{"formula": "amorphous SiO2 terminated by -OSi(CH₃)₃ at 2.1 nm⁻² and -OH at 2.1 nm⁻²", "case": "etch step (*O)3Si(OSi(CH3)3) + H2O(g) → (*O)2Si(OH)(OSi(CH3)3) + *OH (H2O breaking the Si-O back bond), initial d(Si-O) = 1.59, 1.61, 1.65, 1.65 Å at the reacting Si, 1.65 Å bond broken, cell area 1.45 nm²", "xc": "RPBE//r2SCAN+rVV10", "remark": "not checked against measurements; one patch of a glass that a learned potential made; one site of one small amorphous model", "E_ads of the reactant (negative if bound) [eV]": -0.04, "relative energy of the product (separated reactants = 0) [eV]": -1.21, "energy of reaction from isolated reactants to product at the most favorable site sampled [eV]": -1.17}
{"formula": "H-terminated Ge(111) (one H per surface Ge atom)", "case": "etch step (*Ge)Si(OH)3 + HCl(g) → *GeH + SiCl(OH)3(g) (HCl breaking the last Si-Ge back bond), 1.25 nm² surface cell", "xc": "HSE06-D3(BJ)//r2SCAN+rVV10 with a ωB97M-V cluster correction", "remark": "not checked against measurements", "E_ads of the reactant (negative if bound) [eV]": -0.35, "energy of the separated products relative to the separated reactants [eV]": -0.56, "final-state energy relative to the separated reactants (products still adsorbed) [eV]": -0.90, "desorption energy of the gas-phase product [eV]": 0.34}
{"formula": "fluorinated m-HfO2(-111) with 18.3 F/nm²", "case": "ligand transfer F* + In(CH3)3 → CH3* + InF(CH3)2, which hands CH3 to a top Hf atom (originally bonded to 5 F and 3 O), 1.31 nm² surface cell", "xc": "rev-vdW-DF2//r2SCAN+rVV10", "remark": "not checked against measurements; the starting site has a lower form; the surface is metastable, as it has a lower form", "reactant adsorption energy before reaction (negative means binding) [eV]": -0.45, "net reaction energy including product desorption, relative to the separated reactants [eV]": 0.99, "E(adsorbed products) − E(separated reactants) [eV]": -0.93, "E_des of the gaseous product [eV]": 1.91}
{"formula": "Si0.5Ge0.5(100)-(2×1), with one Cl on each dimer atom", "case": "etch step (*Ge)SiCl3 + Cl(g) → *Ge• + SiCl4(g) (Cl• breaking the last Si-Ge back bond, from the Si side; once the site has reacted with 2 Cl2), at a site where one Si atom starts bonded to Cl at 2.07, Cl at 2.07, Cl at 2.09, Cl at 2.68, Ge at 2.55 Å, 1.22 nm² cell", "xc": "HSE06-D3(BJ)//r2SCAN+rVV10", "remark": "not checked against measurements; includes the strain of a crowded layer; one random arrangement of the alloy; without the halogen atom's spin-orbit coupling", "reactant adsorption energy before reaction (negative means binding) [eV]": -0.31}
{"formula": "H-covered (000-1) surface of GaN", "case": "reaction CH3(g) + H* → CH4(g) (abstraction by a radical) at a surface N atom, 3/4 ML H, 1.05 nm² supercell", "xc": "RPBE//r2SCAN+rVV10", "remark": "not checked against measurements", "reactant adsorption energy (negative if bound) [eV]": 0.00, "overall reaction energy, from separated reactants to separated products [eV]": -0.11, "reaction energy excluding product desorption (separated reactants to adsorbed products) [eV]": -0.03, "product desorption energy [eV]": -0.08}
{"formula": "fluorinated hexagonal wurtzite (P6_3mc) ZnO(10-10) with 11.9 F/nm²", "case": "ligand transfer F* + SiHCl3 → Cl* + SiHFCl2, which hands Cl to a top Zn atom (originally bonded to 4 F and 1 O), 1.34 nm² surface cell", "xc": "ωB97M-V//r2SCAN+rVV10", "remark": "not checked against measurements; the surface is metastable, as it has a lower form", "reactant adsorption energy before reaction (negative means binding) [eV]": -0.54}
{"formula": "Si(100)-(2×1):Cl with one Cl per dimer atom", "case": "etch step (*Ge)(*Si)(*SiCl)SiCl + Cl2(g) → (*Si)(*SiCl)SiCl2 + *GeCl (Cl2 breaking the Si-Ge back bond; Ge in place of one of the site's Si neighbours), 1.18 nm² surface cell", "xc": "RPBE//r2SCAN+rVV10", "remark": "not checked against measurements", "E_ads of the reactant (negative if bound) [eV]": 0.11, "relative energy of the product (separated reactants = 0) [eV]": 0.12}
{"formula": "bare InAs(110)", "case": "etch step CF3I(g) → CF3 (on 1 In) + I (on 1 As) (CF3I breaking its C-I bond), 1.57 nm² cell", "xc": "r2SCAN+rVV10", "remark": "not checked against measurements", "reactant adsorption energy before reaction (negative means binding) [eV]": -0.62, "energy of reaction, separated reactants to product [eV]": -0.65}
{"formula": "H-covered (000-1) surface of InN", "case": "reaction SiH4(g) + H* → SiH3* + H2(g) (exchange with a surface group; the molecule's H atom bonds to the surface group's H atom, and the rest of the molecule stays on the surface) at a surface N atom, 3/4 ML H, 1.30 nm² supercell", "xc": "r2SCAN+rVV10", "remark": "not checked against measurements", "reactant adsorption energy (negative if bound) [eV]": -0.66, "overall reaction energy, from separated reactants to separated products [eV]": -0.42, "reaction energy excluding product desorption (separated reactants to adsorbed products) [eV]": -0.51, "product desorption energy [eV]": 0.10}
{"formula": "β-Si3N4(0001) functionalized with 6.0 NH2 and 6.0 NH per square nanometer", "case": "reaction Si-N-H* + BCl3 → Si-N-BCl2* + HCl (next cycle's ligand exchange; following N-H* + SiCl4 → N-SiCl3* + HCl and then N-SiCl3* + NH3 → N-SiCl2(NH2)* + HCl and then N-SiCl2(NH2)* + NH3 → N-SiCl(NH2)2* + HCl and then N-SiCl(NH2)2* + NH3 → N-Si(NH2)3* + HCl; the grafted Si is bonded to one NH of the surface), 1.50 nm² supercell", "xc": "rev-vdW-DF2//r2SCAN+rVV10", "remark": "not checked against measurements", "E_ads before reaction (negative = bound) [eV]": -1.70, "energy of the separated products relative to the separated reactants [eV]": -0.59, "ΔE from infinitely separated reactants to infinitely separated products for the best of the sites tested [eV]": -0.77, "energy change on going from infinitely separated reactants to surface-bound products, before any desorb [eV]": -0.87, "gaseous product desorption energy [eV]": 0.28}
{"formula": "MgO (100) surface, no adsorbates", "case": "ligand transfer O* + MoF6 → O-MoF5* + F*, which hands F to a top Mg atom (originally bonded to 5 O), 1.41 nm² surface cell", "xc": "r2SCAN+rVV10", "remark": "not checked against measurements", "reactant adsorption energy before reaction (negative means binding) [eV]": -2.39}
{"formula": "clean GaAs(110) surface", "case": "reaction PH3(g) → PH2* + H* (dissociative adsorption; PH2 goes to the Ga atom and H to the Bi atom) at two bonded surface atoms (bare Ga and bare Bi), 1.35 nm² surface cell", "xc": "RPBE//r2SCAN+rVV10", "remark": "not checked against measurements", "reactant adsorption energy (negative if bound) [eV]": -0.14, "product energy referenced to the separated reactants [eV]": 0.67}
{"formula": "bare GaAs(110) facet", "case": "reaction H2O → OH* + H* (dissociative adsorption), 1.35 nm² surface cell", "xc": "ωB97M-V//r2SCAN+rVV10", "remark": "not checked against measurements", "reactant adsorption energy (negative if bound) [eV]": -0.93, "product energy referenced to the separated reactants [eV]": -0.03, "reaction energy for the lowest-energy site found, from separated reactants to product [eV]": -0.50}
{"formula": "otherwise H-covered Ge(001) with a (2×1) reconstruction", "case": "reaction SiH3Cl(g) → SiH2Cl* + H* (dissociative adsorption; SiH2Cl goes to the Ge atom and H to the Sn atom) at the two atoms of one dimer (bare Ge and bare Sn), 2.56 nm² surface cell", "xc": "r2SCAN+rVV10", "remark": "not checked against measurements", "reactant adsorption energy (negative if bound) [eV]": -0.45, "product energy referenced to the separated reactants [eV]": -1.39}
{"formula": "(111)-oriented iridium with a clean surface", "case": "etch step CH3Cl(g) → CH3 (on 1 Ir) + Cl (on 3 Ir) (CH3Cl breaking its C-Cl bond), 1.02 nm² surface cell", "xc": "RPBE//r2SCAN+rVV10", "remark": "not checked against measurements", "reactant adsorption energy before reaction (negative means binding) [eV]": 0.20, "energy of reaction, separated reactants to product [eV]": -0.40}
{"formula": "a-Si2N2O slab carrying 1.7 NH2, 3.4 OH and 3.4 NH per nm² of surface", "case": "etch step (*O)Si(OH)3 + H2O(g) → *OH + Si(OH)4(g) (H2O breaking the last Si-O back bond; once the site has reacted with 2 H2O), initial d(Si-O) = 1.62, 1.63, 1.63, 1.68 Å at the reacting Si, 1.68 Å bond broken, cell area 1.18 nm²", "xc": "HSE06-D3(BJ)//r2SCAN+rVV10", "remark": "not checked against measurements; one patch of a glass that a learned potential made; one site of one small amorphous model; the surface is metastable, as it has a lower form", "E_ads of the reactant (negative if bound) [eV]": -0.64}
{"formula": "H/4H-SiC(000-1) at a coverage of one H on every surface C site", "case": "etch step H2O2(g) → H2O (near the surface, with no covalent bond to it) + O (on the site's neighbour Si and a further C), with the surface's Si-C parted (the first reaction of H2O2 near the C-Si back bond of (*Si)3CH), 0.98 nm² surface cell", "xc": "r2SCAN+rVV10", "remark": "not checked against measurements; on the hexagonally stacked one of this polytype's two terraces", "E_ads of the reactant (negative if bound) [eV]": -0.25, "relative energy of the product (separated reactants = 0) [eV]": -2.22}
{"formula": "LaF3 (0001) surface", "case": "ligand transfer F* + Zn(acac)2 → acac* + ZnF(acac), which hands acac to a top La atom (originally bonded to 9 F), 1.33 nm² surface cell", "xc": "ωB97M-V//r2SCAN+rVV10", "remark": "not checked against measurements", "reactant adsorption energy before reaction (negative means binding) [eV]": -2.10, "net reaction energy including product desorption, relative to the separated reactants [eV]": 0.60, "E(adsorbed products) − E(separated reactants) [eV]": -1.35, "E_des of the gaseous product [eV]": 1.96, "ΔE (separated reactants → separated products, most stable surface structure found) [eV]": 0.44}
{"formula": "fluorinated TiO2 anatase (001) with on-top F at 4.7 per nm²", "case": "etch step HBr(g) → Br (on 1 Ti) + H (on 1 O), with the surface's Ti-F formed (HBr splitting its H-Br bond, starting over Ti and O), 1.28 nm² surface cell", "xc": "rev-vdW-DF2//r2SCAN+rVV10", "remark": "not checked against measurements", "reactant adsorption energy before reaction (negative means binding) [eV]": -0.23, "energy of reaction, separated reactants to product [eV]": -0.62}
{"formula": "bare AlN(0001) with a (2×2) Al adatom reconstruction", "case": "reaction Al(CH3)3(g) → Al(CH3)2* + CH3* (dissociative adsorption; Al(CH3)2 goes to the Al rest atom and CH3 to the Al adatom) at an adatom and the nearest rest atom (bare Al and bare Al), 1.00 nm² supercell", "xc": "HSE06-D3(BJ)//r2SCAN+rVV10", "remark": "not checked against measurements", "E_ads before reaction (negative = bound) [eV]": -2.39}
{"formula": "otherwise clean 2×2 reconstruction of the InP(111)A face", "case": "reaction AsH2C(CH3)3(g) + CH3* → AsHC(CH3)3* + CH4(g) (exchange with a surface group; the molecule's H atom bonds to the surface group's C atom, and the rest of the molecule stays on the surface) at a surface In atom, H* on an P next to the site, 1.80 nm² cell", "xc": "rev-vdW-DF2//r2SCAN+rVV10", "remark": "not checked against measurements", "reactant adsorption energy (negative if bound) [eV]": -0.70, "overall reaction energy, from separated reactants to separated products [eV]": -1.20, "reaction energy excluding product desorption (separated reactants to adsorbed products) [eV]": -1.35, "product desorption energy [eV]": 0.15}
{"formula": "alpha-AlF3 (01-12), 6-fold coordinated site", "case": "ligand transfer F* + AlCl(CH3)2 → Cl* + AlF(CH3)2, which hands Cl to a top Al atom (originally bonded to 6 F; already with 1 Cl in place of as many F), 1.92 nm² surface cell", "xc": "HSE06-D3(BJ)//r2SCAN+rVV10", "remark": "not checked against measurements", "reactant adsorption energy before reaction (negative means binding) [eV]": -2.16}
{"formula": "hydroxyl-covered β-Ga2O3(010) surface bearing 5.8 terminal and 5.8 bridging OH groups nm⁻²", "case": "reaction O-H* + Ga(NMe2)3 → O-Ga(NMe2)2* + HNMe2 (first ligand exchange), 1.37 nm² surface cell", "xc": "HSE06-D3(BJ)//r2SCAN+rVV10", "remark": "not checked against measurements", "reactant adsorption energy (negative if bound) [eV]": -1.87, "E_rxn at the most stable site found (separated products vs. separated reactants) [eV]": -2.04}
{"formula": "bare TiN(100) facet", "case": "reaction AlMe2(OiPr) → AlMe(OiPr)* + Me* (dissociative adsorption), 1.16 nm² surface cell", "xc": "RPBE//r2SCAN+rVV10", "remark": "not checked against measurements", "reactant adsorption energy (negative if bound) [eV]": -0.72}
{"formula": "(100) surface of β-ZrF4 with one ZrF4 unit added", "case": "ligand transfer F* + AlCl(CH3)2 → CH3* + AlFCl(CH3), which hands CH3 to the added Zr atom (originally bonded to 6 F), 1.54 nm² surface cell", "xc": "r2SCAN+rVV10", "remark": "not checked against measurements", "reactant adsorption energy before reaction (negative means binding) [eV]": -1.65, "ΔE (separated reactants → separated products, most stable surface structure found) [eV]": 0.40}
{"formula": "fluorinated α-Al2O3(0001) with 10.2 F/nm²", "case": "ligand transfer F* + SiCl(CH3)3 → Cl* + SiF(CH3)3, which hands Cl to a top Al atom (originally bonded to 2 O and 2 F), 1.37 nm² surface cell", "xc": "HSE06-D3(BJ)//r2SCAN+rVV10", "remark": "not checked against measurements; the starting site has a lower form", "reactant adsorption energy before reaction (negative means binding) [eV]": -0.86, "net reaction energy including product desorption, relative to the separated reactants [eV]": -0.22, "E(adsorbed products) − E(separated reactants) [eV]": -1.10, "E_des of the gaseous product [eV]": 0.88}
{"formula": "otherwise H-passivated C(110) diamond surface", "case": "reaction H(g) + CH3* → CH2* + H2(g) (abstraction by a radical) at a surface C atom, H* on an C next to the site, 1.07 nm² cell", "xc": "RPBE//r2SCAN+rVV10", "remark": "not checked against measurements", "reactant adsorption energy (negative if bound) [eV]": 0.04, "overall reaction energy, from separated reactants to separated products [eV]": -0.63, "reaction energy excluding product desorption (separated reactants to adsorbed products) [eV]": -0.60, "product desorption energy [eV]": -0.02}
{"formula": "clean (010)-oriented α-MoO3 slab", "case": "ligand transfer O* + SOF2 → O-SOF* + F*, which hands F to a top Mo atom (originally bonded to 6 O), 1.29 nm² surface cell", "xc": "RPBE//r2SCAN+rVV10", "remark": "not checked against measurements; the slab may be too thin", "reactant adsorption energy before reaction (negative means binding) [eV]": 0.30, "energy of reaction, separated reactants to product [eV]": 1.32}
{"formula": "unpassivated Pd(111) surface", "case": "reaction H2 → H* + H* (dissociative adsorption), 1.05 nm² surface cell", "xc": "rev-vdW-DF2//r2SCAN+rVV10", "remark": "not checked against measurements; its electronic state is in doubt", "reactant adsorption energy (negative if bound) [eV]": -0.24, "product energy referenced to the separated reactants [eV]": -1.06, "reaction energy for the lowest-energy site found, from separated reactants to product [eV]": -1.12}